First-principles data

When rutile-structured TiO2 with Ti-site co-substitution of 1 Ga and 1 Sb per 16-f.u. supercell (minimum-energy configuration among those tried, full stress relaxation, space group 42, ideal-rutile a ≤ b) is calculated with LDA (remark: the same calculation in r2SCAN+rVV10 missed its lab check; the cell is polar, so this may be a frozen ferroelectric's response; undoped rutile TiO2 comes out much too soft), the soft-mode wavenumber along a is 63 cm⁻¹, the b-axis soft-mode frequency is 63 cm⁻¹, the soft TO mode frequency for E ∥ c is 77 cm⁻¹, the proportion of the ionic dielectric response along a arising from the soft phonon is 0.23, the relative contribution of the soft mode to the lattice dielectric constant along b is 0.23 and the soft-mode share of the c-axis lattice permittivity is 0.32.
We ran r²SCAN+rVV10 on BaTiO3 perovskite with combined Bi_Ba and K_Ba substitution (1 and 1 per 8 f.u.) (lowest-energy configuration found, zero stress, space group Cm, pseudocubic axes with a ≤ b ≤ c) (remark: this method missed its lab check; functionals give different space groups; the cell is polar, so this may be a frozen ferroelectric's response) and found that its soft-mode wavenumber along a is 48 cm⁻¹, its b-axis soft-mode frequency is 48 cm⁻¹, its soft TO mode frequency for E ∥ c is 158 cm⁻¹, its proportion of the ionic dielectric response along a arising from the soft phonon is 0.46, its relative contribution of the soft mode to the lattice dielectric constant along b is 0.46 and its soft-mode share of the c-axis lattice permittivity is 0.10.
When perovskite BaZrO3 with 1 Mg for Zr and 2 Ta for Zr in 8 formula units (lowest arrangement found, stress-free, space group P4/m, pseudocubic axes a ≤ b ≤ c) is calculated with PBEsol (remark: the same calculation in r2SCAN+rVV10 missed its lab check), the soft-mode wavenumber along a is 108 cm⁻¹, the b-axis soft-mode frequency is 76 cm⁻¹, the soft TO mode frequency for E ∥ c is 76 cm⁻¹, the proportion of the ionic dielectric response along a arising from the soft phonon is 0.32, the relative contribution of the soft mode to the lattice dielectric constant along b is 0.15 and the soft-mode share of the c-axis lattice permittivity is 0.15.
When perovskite BaTiO3 with 2 Er substituting for Ti and 1 O vacancy per 8 formula units (most favorable arrangement found, cell and ions relaxed, space group P1, referred to pseudo-cubic axes a ≤ b ≤ c) is calculated with r²SCAN+rVV10 (remark: this method missed its lab check), the soft-mode wavenumber along a is 170 cm⁻¹, the b-axis soft-mode frequency is 169 cm⁻¹, the soft TO mode frequency for E ∥ c is 164 cm⁻¹, the proportion of the ionic dielectric response along a arising from the soft phonon is 0.23, the relative contribution of the soft mode to the lattice dielectric constant along b is 0.27 and the soft-mode share of the c-axis lattice permittivity is 0.10.
When Ba-substituted perovskite SrTiO3 (4 Ba on Sr sites per 8 formula units) (one quasi-random cell, (111) film at -2% biaxial strain, space group Cc, pseudocubic axes a ≤ b ≤ c) is calculated with PBEsol (remark: the same calculation in r2SCAN+rVV10 missed its lab check; functionals disagree on whether it's polar; for one orientation of the dopants; the cell is polar, so this may be a frozen ferroelectric's response; r2SCAN+rVV10 missed a lab check of how strain shifts anatase's soft mode; omits the quantum motion that keeps real SrTiO3 non-polar), the soft-mode wavenumber along a is 135 cm⁻¹, the b-axis soft-mode frequency is 135 cm⁻¹, the soft TO mode frequency for E ∥ c is 92 cm⁻¹, the proportion of the ionic dielectric response along a arising from the soft phonon is 0.14, the relative contribution of the soft mode to the lattice dielectric constant along b is 0.14 and the soft-mode share of the c-axis lattice permittivity is 0.11.
We ran r²SCAN+rVV10 on a SrTiO3-based perovskite alloy with 4 Ca on the Sr sublattice and 4 Hf on the Ti sublattice per 8 formula units (SQS, no configurational averaging, zero stress, space group: P1, pseudocubic axes: a ≤ b ≤ c) (remark: this method missed its lab check; the perovskite cell's tilts and polarity may come from its cation order; the cell is polar, so this may be a frozen ferroelectric's response; omits the quantum motion that keeps real SrTiO3 non-polar) and found that its soft-mode wavenumber along a is 79 cm⁻¹, its b-axis soft-mode frequency is 56 cm⁻¹, its soft TO mode frequency for E ∥ c is 56 cm⁻¹, its proportion of the ionic dielectric response along a arising from the soft phonon is 0.13, its relative contribution of the soft mode to the lattice dielectric constant along b is 0.20 and its soft-mode share of the c-axis lattice permittivity is 0.07.
We ran PBEsol on a perovskite SrZrO3 supercell of 8 formula units with 1 Zr replaced by Y and 1 H added interstitially (most favorable arrangement found, cell and ions relaxed, space group P1, referred to pseudo-cubic axes a ≤ b ≤ c) (remark: the same calculation in r2SCAN+rVV10 missed its lab check; the cell is polar, so this may be a frozen ferroelectric's response) and found that its soft-mode wavenumber along a is 210 cm⁻¹, its b-axis soft-mode frequency is 209 cm⁻¹, its soft TO mode frequency for E ∥ c is 65 cm⁻¹, its proportion of the ionic dielectric response along a arising from the soft phonon is 0.23, its relative contribution of the soft mode to the lattice dielectric constant along b is 0.14 and its soft-mode share of the c-axis lattice permittivity is 0.11.
We ran PBEsol on a NaCl-type SrO–BaO superlattice with (111) orientation (cation planes per layer: 3/1, stress: 0, space group: R-3m, axes: pseudocubic, a ≤ b ≤ c) (remark: the same calculation in r2SCAN+rVV10 missed its lab check) and found that its soft-mode wavenumber along a is 171 cm⁻¹, its b-axis soft-mode frequency is 171 cm⁻¹, its soft TO mode frequency for E ∥ c is 171 cm⁻¹, its proportion of the ionic dielectric response along a arising from the soft phonon is 0.58, its relative contribution of the soft mode to the lattice dielectric constant along b is 0.58 and its soft-mode share of the c-axis lattice permittivity is 0.58.
We ran PBEsol on a BaTiO3-based perovskite alloy with 4 La on the Ba sublattice and 4 Ga on the Ti sublattice per 8 formula units (single SQS, fully relaxed, space group Cc, pseudocubic a ≤ b ≤ c) (remark: the same calculation in r2SCAN+rVV10 missed its lab check; the cell is polar, so this may be a frozen ferroelectric's response) and found that its soft-mode wavenumber along a is 118 cm⁻¹, its b-axis soft-mode frequency is 118 cm⁻¹, its soft TO mode frequency for E ∥ c is 89 cm⁻¹, its proportion of the ionic dielectric response along a arising from the soft phonon is 0.22, its relative contribution of the soft mode to the lattice dielectric constant along b is 0.22 and its soft-mode share of the c-axis lattice permittivity is 0.16.
When CaO in the rock-salt structure with Zn occupying 1 of the 16 Ca sites in the cell (Im3̄m symmetry, stress-free, pseudocubic axes sorted a ≤ b ≤ c) is calculated with PBEsol (remark: the same calculation in r2SCAN+rVV10 missed its lab check; functionals give different space groups), the soft-mode wavenumber along a is 27 cm⁻¹, the b-axis soft-mode frequency is 27 cm⁻¹, the soft TO mode frequency for E ∥ c is 27 cm⁻¹, the proportion of the ionic dielectric response along a arising from the soft phonon is 0.85, the relative contribution of the soft mode to the lattice dielectric constant along b is 0.85 and the soft-mode share of the c-axis lattice permittivity is 0.85.
We ran LDA on RP-structured Ba4Ti3O10 (strained film, (001) orientation, 0% biaxial strain, space group Fmm2, axes per the ideal Ruddlesden–Popper cell, a ≤ b) (remark: the same calculation in r2SCAN+rVV10 missed its lab check; the cell is polar, so this may be a frozen ferroelectric's response; r2SCAN+rVV10 missed a lab check of how strain shifts anatase's soft mode) and found that its soft-mode wavenumber along a is 117 cm⁻¹, its b-axis soft-mode frequency is 117 cm⁻¹, its soft TO mode frequency for E ∥ c is 122 cm⁻¹, its proportion of the ionic dielectric response along a arising from the soft phonon is 0.60, its relative contribution of the soft mode to the lattice dielectric constant along b is 0.60 and its soft-mode share of the c-axis lattice permittivity is 0.14.
We ran PBEsol on NaTaO3 with the perovskite structure ((001) film, +2% biaxial epitaxial strain, Cm phase, apc ≤ bpc) (remark: the same calculation in r2SCAN+rVV10 missed its lab check; the cell is polar, so this may be a frozen ferroelectric's response; r2SCAN+rVV10 missed a lab check of how strain shifts anatase's soft mode; the soft mode is very sensitive to the pseudopotentials) and found that its soft-mode wavenumber along a is 44 cm⁻¹, its b-axis soft-mode frequency is 44 cm⁻¹, its soft TO mode frequency for E ∥ c is 100 cm⁻¹, its proportion of the ionic dielectric response along a arising from the soft phonon is 0.59, its relative contribution of the soft mode to the lattice dielectric constant along b is 0.79 and its soft-mode share of the c-axis lattice permittivity is 0.37.